Computed values

an isolated pair of neutral Mo and Rh atoms, lowest electronic state found, head-on collision, by centre-of-mass energy by scalar-relativistic r2SCAN (remark: not checked against measurements) => distance of closest approach (at 1000 eV) 0.683 Å, distance of closest approach (at 3000 eV) 0.4843 Å
a-InZnO (In:Zn = 1:5), Zn atom (bonded to 4 O; to 5 O without the defect; 2.54 Å from the defect) at an O vacancy (charge +2; the missing O was bonded to 4 Zn; nearest metals Zn at 1.9 Å, Zn at 2.0 Å, Zn at 2.1 Å, Zn at 2.5 Å and Zn at 2.9 Å) by HSE06 on r2SCAN geometries (remark: such values missed their lab check; a learned potential made the glass) => quadrupole coupling C_Q of ⁶⁷Zn -19.4 MHz
oxygen vacancy (V_O) in amorphous indium gallium zinc oxide with In:Ga:Zn = 5:1:6, mean over sites, Fermi level at the conduction band minimum, against ½O₂ by HSE06 (remark: a learned potential made the glass; not checked against measurements; some of its traps are shallow in r2SCAN, and may ionise in a larger cell) => formation energy (charge 0) 3.18 eV
a-InGaZnO (In:Ga:Zn = 2:1:2), Zn atom (bonded to 4 O; 2.90 Å from the defect) at interstitial H (charge -1; as a hydroxyl; nearest metals Zn at 2.4 Å, In at 2.5 Å, Zn at 2.7 Å, Zn at 2.7 Å and In at 2.9 Å) by r²SCAN (remark: not checked against measurements; a learned potential made the glass; metals trap two of the electrons, and in HSE06 such forms are almost never as stable as charge +1; includes a lasting rearrangement of the glass; without the cell's charged background, about 0.2 eV higher per unit of positive charge; with the core hole its sign may differ) => initial-state Zn 1s binding-energy shift (relative to its element's mean in the defect-free film) 0.23 eV, initial-state Zn 1s binding-energy shift (relative to the same atom without the defect) 0.22 eV